First-principles data

## gas-phase reaction Bi(OMe)3 + NH3 → Bi(NH2)(OMe)2 + MeOH
PBE0-D3(BJ) results
absolute wavenumber of the transition state's imaginary normal mode: 880 1/cm
length of the N-H bond being cleaved at the first-order saddle point: 1.205 angstrom
length of the Bi-O bond being cleaved at the first-order saddle point: 2.385 angstrom
O···H separation in the TS structure for the nascent bond: 1.285 angstrom
Bi···N separation in the TS structure for the nascent bond: 2.267 angstrom

## gas-phase reaction HfMe4 + NH3 → HfMe3(NH2) + CH4
PBE0-D3(BJ) results
absolute wavenumber of the transition state's imaginary normal mode: 1333 1/cm
length of the N-H bond being cleaved at the first-order saddle point: 1.304 angstrom
length of the Hf-C bond being cleaved at the first-order saddle point: 2.477 angstrom
C···H separation in the TS structure for the nascent bond: 1.424 angstrom
Hf···N separation in the TS structure for the nascent bond: 2.210 angstrom

## gas-phase reaction La(OMe)3 + NH3 → La(NH2)(OMe)2 + MeOH
ωB97M-V results
absolute wavenumber of the transition state's imaginary normal mode: 390 1/cm
length of the N-H bond being cleaved at the first-order saddle point: 1.477 angstrom
length of the La-O bond being cleaved at the first-order saddle point: 2.488 angstrom
O···H separation in the TS structure for the nascent bond: 1.101 angstrom
La···N separation in the TS structure for the nascent bond: 2.495 angstrom

## gas-phase reaction NbCl5 + HF → NbFCl4 + HCl
PBE0-D3(BJ) results
absolute wavenumber of the transition state's imaginary normal mode: 623 1/cm
length of the F-H bond being cleaved at the first-order saddle point: 1.203 angstrom
length of the Nb-Cl bond being cleaved at the first-order saddle point: 2.642 angstrom
Cl···H separation in the TS structure for the nascent bond: 1.502 angstrom
Nb···F separation in the TS structure for the nascent bond: 2.081 angstrom

## gas-phase reaction Ir(acac)(cod) → Ir(CH3)(cod) + CH3C(O)CHCO, acac: acetylacetonate, cod: 1,5-cyclooctadiene
PBE0-D3(BJ) results
remark: a bond opens before this saddle, over an unknown barrier
modulus of the imaginary harmonic frequency of the transition structure: 373 1/cm
carbon–carbon distance in the transition structure (bond being broken): 1.878 angstrom
transition-state Ir–O bond length for the bond being broken: 2.05 angstrom
TS Ir···C distance (bond formation): 2.159 angstrom

## gas-phase reaction GeI4 + HF → GeFI3 + HI
PBE0-D3(BJ) results
absolute wavenumber of the transition state's imaginary normal mode: 245 1/cm
length of the F-H bond being cleaved at the first-order saddle point: 1.076 angstrom
length of the Ge-I bond being cleaved at the first-order saddle point: 3.125 angstrom
I···H separation in the TS structure for the nascent bond: 1.960 angstrom
Ge···F separation in the TS structure for the nascent bond: 1.993 angstrom

## gas-phase reaction Si(NMe2)3(OMe) → SiH(NMe2)3 + HCHO
PBE0-D3(BJ) results
absolute wavenumber of the transition state's imaginary normal mode: 378 1/cm
length of the C-H bond being cleaved at the first-order saddle point: 1.356 angstrom
length of the Si-O bond being cleaved at the first-order saddle point: 2.332 angstrom
Si···H separation in the TS structure for the nascent bond: 1.642 angstrom

## gas-phase reaction TaI5 + SiH4 → TaHI4 + SiH3I
PBE0-D3(BJ) results
absolute wavenumber of the transition state's imaginary normal mode: 241 1/cm
length of the Si-H bond being cleaved at the first-order saddle point: 1.719 angstrom
length of the Ta-I bond being cleaved at the first-order saddle point: 2.939 angstrom
Ta···H separation in the TS structure for the nascent bond: 1.824 angstrom
I···Si separation in the TS structure for the nascent bond: 2.740 angstrom

## gas-phase reaction WBr5 + SiH4 → WHBr4 + SiH3Br
PBE0-D3(BJ) results
remark: spin-orbit coupling is treated only roughly
absolute wavenumber of the transition state's imaginary normal mode: 167 1/cm
length of the Si-H bond being cleaved at the first-order saddle point: 1.737 angstrom
length of the W-Br bond being cleaved at the first-order saddle point: 2.655 angstrom
W···H separation in the TS structure for the nascent bond: 1.771 angstrom
Br···Si separation in the TS structure for the nascent bond: 2.525 angstrom

## gas-phase reaction Al(OEt)3 → AlH(OEt)2 + MeCHO
PBE0-D3(BJ) results
absolute wavenumber of the transition state's imaginary normal mode: 300 1/cm
length of the C-H bond being cleaved at the first-order saddle point: 2.045 angstrom
length of the Al-O bond being cleaved at the first-order saddle point: 1.934 angstrom
Al···H separation in the TS structure for the nascent bond: 1.648 angstrom

## gas-phase reaction Ga(OtBu)3 + H2S → Ga(OtBu)2(SH) + tBuOH
PBE0-D3(BJ) results
absolute wavenumber of the transition state's imaginary normal mode: 522 1/cm
length of the S-H bond being cleaved at the first-order saddle point: 1.483 angstrom
length of the Ga-O bond being cleaved at the first-order saddle point: 1.872 angstrom
O···H separation in the TS structure for the nascent bond: 1.465 angstrom
Ga···S separation in the TS structure for the nascent bond: 2.492 angstrom

## the gas-phase reaction SiMeCl3 + H2O → SiCl3(OH) + CH4
PBE0-D3(BJ) results
absolute wavenumber of the transition state's imaginary normal mode: 1316 1/cm
length of the O-H bond being cleaved at the first-order saddle point: 1.155 angstrom
length of the Si-C bond being cleaved at the first-order saddle point: 2.132 angstrom
C···H separation in the TS structure for the nascent bond: 1.436 angstrom
Si···O separation in the TS structure for the nascent bond: 1.778 angstrom

## gas-phase reaction SnMe(NMe2)3 + HF → SnMeF(NMe2)2 + HNMe2
PBE0-D3(BJ) results
absolute wavenumber of the transition state's imaginary normal mode: 232 1/cm
length of the F-H bond being cleaved at the first-order saddle point: 1.174 angstrom
length of the Sn-N bond being cleaved at the first-order saddle point: 2.142 angstrom
N···H separation in the TS structure for the nascent bond: 1.230 angstrom
Sn···F separation in the TS structure for the nascent bond: 2.760 angstrom

## the gas-phase reaction Sn(tBu)(NMe2)3 → SnH(NMe2)3 + Me2C=CH2
PBE0-D3(BJ) results
absolute wavenumber of the transition state's imaginary normal mode: 893 1/cm
length of the C-H bond being cleaved at the first-order saddle point: 1.774 angstrom
length of the Sn-C bond being cleaved at the first-order saddle point: 2.422 angstrom
Sn···H separation in the TS structure for the nascent bond: 1.903 angstrom

## gas-phase reaction InMe2(NHEt) → InHMe2 + HN=CHMe
PBE0-D3(BJ) results
absolute wavenumber of the transition state's imaginary normal mode: 705 1/cm
length of the C-H bond being cleaved at the first-order saddle point: 1.697 angstrom
length of the In-N bond being cleaved at the first-order saddle point: 2.292 angstrom
In···H separation in the TS structure for the nascent bond: 1.903 angstrom

## gas-phase reaction HCOOH → H2O + CO
PBE0-D3(BJ) results
modulus of the imaginary harmonic frequency of the transition structure: 1658 1/cm
transition-state C–H bond length for the bond being broken: 1.16 angstrom
transition-state C–O bond length for the bond being broken: 1.846 angstrom
TS O···H distance (bond formation): 1.394 angstrom

## gas-phase reaction Zr(OtBu)4 → Zr(OH)(OtBu)3 + Me2C=CH2
PBE0-D3(BJ) results
absolute wavenumber of the transition state's imaginary normal mode: 1396 1/cm
length of the C-H bond being cleaved at the first-order saddle point: 1.233 angstrom
length of the O-C bond being cleaved at the first-order saddle point: 2.210 angstrom
O···H separation in the TS structure for the nascent bond: 1.460 angstrom

## the gas-phase reaction ZrCl3(OtBu) → ZrCl3(OH) + Me2C=CH2
PBE0-D3(BJ) results
absolute wavenumber of the transition state's imaginary normal mode: 583 1/cm
length of the C-H bond being cleaved at the first-order saddle point: 1.161 angstrom
length of the O-C bond being cleaved at the first-order saddle point: 2.524 angstrom
O···H separation in the TS structure for the nascent bond: 1.699 angstrom

## gas-phase reaction GeMe3(NHEt) → GeMe3(NH2) + C2H4
PBE0-D3(BJ) results
absolute wavenumber of the transition state's imaginary normal mode: 1062 1/cm
length of the C-H bond being cleaved at the first-order saddle point: 1.721 angstrom
length of the N-C bond being cleaved at the first-order saddle point: 1.553 angstrom
N···H separation in the TS structure for the nascent bond: 1.145 angstrom

## gas-phase reaction Al(CH3CH(CH2)CH3)Cl2 → AlHCl2 + CH3C(CH2)CH3
PBE0-D3(BJ) results
modulus of the imaginary harmonic frequency of the transition structure: 652 1/cm
transition-state C–H bond length for the bond being broken: 1.732 angstrom
transition-state Al–C bond length for the bond being broken: 2.044 angstrom
TS Al···H distance (bond formation): 1.654 angstrom

## the gas-phase reaction Ge2H6 → GeH(GeH3) + H2
PBE0-D3(BJ) results
absolute wavenumber of the transition state's imaginary normal mode: 1132 1/cm
shortest Ge-H distance in the transition state (breaking bond): 1.577 Å
longest Ge-H distance in the transition state (breaking bond): 1.699 Å
forming H-H bond length in the transition state: 1.264 angstrom

## gas-phase reaction SiCl3(NEt2) → SiHCl3 + EtN=CHMe
PBE0-D3(BJ) results
absolute wavenumber of the transition state's imaginary normal mode: 670 1/cm
length of the C-H bond being cleaved at the first-order saddle point: 1.841 angstrom
length of the Si-N bond being cleaved at the first-order saddle point: 1.807 angstrom
Si···H separation in the TS structure for the nascent bond: 1.615 angstrom

## gas-phase reaction Al(CH3CH(CH2)CH3)2Cl → AlH(CH3CH(CH2)CH3)Cl + CH3C(CH2)CH3
PBE0-D3(BJ) results
modulus of the imaginary harmonic frequency of the transition structure: 631 1/cm
transition-state C–H bond length for the bond being broken: 1.731 angstrom
transition-state Al–C bond length for the bond being broken: 2.078 angstrom
TS Al···H distance (bond formation): 1.661 angstrom

## gas-phase reaction WO2Br2 + H2 → WO2HBr + HBr
PBE0-D3(BJ) results
absolute wavenumber of the transition state's imaginary normal mode: 192 1/cm
internuclear distance of the partially broken H-H bond in the activated complex: 1.235 angstrom
length of the W-Br bond being cleaved at the first-order saddle point: 2.935 angstrom
Br···H separation in the TS structure for the nascent bond: 1.536 angstrom
W···H separation in the TS structure for the nascent bond: 1.774 angstrom

## gas-phase reaction SiCl4 + H2O → SiCl3(OH) + HCl
PBE0-D3(BJ) results
absolute wavenumber of the transition state's imaginary normal mode: 385 1/cm
length of the O-H bond being cleaved at the first-order saddle point: 1.094 angstrom
length of the Si-Cl bond being cleaved at the first-order saddle point: 2.554 angstrom
Cl···H separation in the TS structure for the nascent bond: 1.675 angstrom
Si···O separation in the TS structure for the nascent bond: 1.758 angstrom

## the gas-phase reaction SbH2(iBu) → SbH3 + Me2C=CH2
PBE0-D3(BJ) results
absolute wavenumber of the transition state's imaginary normal mode: 940 1/cm
length of the C-H bond being cleaved at the first-order saddle point: 1.353 angstrom
length of the Sb-C bond being cleaved at the first-order saddle point: 2.845 angstrom
Sb···H separation in the TS structure for the nascent bond: 1.940 angstrom

## gas-phase reaction SiMe3(OMe) + NH3 → SiMe2(NH2)(OMe) + CH4
PBE0-D3(BJ) results
absolute wavenumber of the transition state's imaginary normal mode: 1081 1/cm
length of the N-H bond being cleaved at the first-order saddle point: 1.154 angstrom
length of the Si-C bond being cleaved at the first-order saddle point: 2.421 angstrom
C···H separation in the TS structure for the nascent bond: 1.570 angstrom
Si···N separation in the TS structure for the nascent bond: 1.866 angstrom

## the gas-phase reaction Se(iPr)2 → SeH(iPr) + propene
PBE0-D3(BJ) results
absolute wavenumber of the transition state's imaginary normal mode: 555 1/cm
length of the C-H bond being cleaved at the first-order saddle point: 1.277 angstrom
length of the Se-C bond being cleaved at the first-order saddle point: 2.790 angstrom
Se···H separation in the TS structure for the nascent bond: 1.821 angstrom

## gas-phase reaction Ru(EtCp)Me(CO)2 + NH3 → Ru(EtCp)(NH2)(CO)2 + CH4
PBE0-D3(BJ) results
absolute wavenumber of the transition state's imaginary normal mode: 1170 1/cm
length of the N-H bond being cleaved at the first-order saddle point: 1.455 angstrom
length of the Ru-C bond being cleaved at the first-order saddle point: 2.338 angstrom
C···H separation in the TS structure for the nascent bond: 1.305 angstrom
Ru···N separation in the TS structure for the nascent bond: 2.105 angstrom

## the gas-phase reaction CH3C(CH3)C(CH3)CH3 → dmbd + H2, dmbd: 2,3-dimethylbutadiene
PBE0-D3(BJ) results
modulus of the imaginary harmonic frequency of the transition structure: 1176 1/cm
transition-state C–H bond length for the bond being broken: 1.631 angstrom
forming H–H bond length in the transition state: 0.91 angstrom

## gas-phase reaction ZrBr4 + NH3 → ZrBr3(NH2) + HBr
PBE0-D3(BJ) results
absolute wavenumber of the transition state's imaginary normal mode: 114 1/cm
length of the N-H bond being cleaved at the first-order saddle point: 1.641 angstrom
length of the Zr-Br bond being cleaved at the first-order saddle point: 3.488 angstrom
Br···H separation in the TS structure for the nascent bond: 1.515 angstrom
Zr···N separation in the TS structure for the nascent bond: 2.057 angstrom

## gas-phase reaction Zn(NEt2)2 → ZnH(NEt2) + EtN=CHMe
PBE0-D3(BJ) results
absolute wavenumber of the transition state's imaginary normal mode: 674 1/cm
length of the C-H bond being cleaved at the first-order saddle point: 1.613 angstrom
length of the Zn-N bond being cleaved at the first-order saddle point: 2.042 angstrom
Zn···H separation in the TS structure for the nascent bond: 1.678 angstrom